Simulation summary

formula & space group & theory & volume from machine-learning force field relaxation without DFT refinement [Å^3/atom] & MLFF formation energy at the MLFF-optimized geometry [eV per atom] & distance to the convex hull for the structure optimised solely with a machine-learnt potential [meV atom⁻¹] \\
\hline
K3Rh8As9 & Cm & the learned potential PET-MAD, at its own relaxed structure and not DFT's & 22.35 & -0.566 & 105 \\
tetragonal NaRh2GaP & I4mm, no. 107 & the learned potential PET-MAD, at its own relaxed structure and not DFT's & 16.41 & -0.725 & 8 \\